DFT results

Task: estimate the ωB97X-D3(BJ) result for the entrance-channel complex of the gas-phase HfH2I2 + AlH3 → HfH3I + AlH2I exchange reaction (singlet state).
Answer: H-Al Mayer bond order (additional bond between the two reactants) 0.53 and total Hirshfeld charge on the first reactant's atoms -0.13 e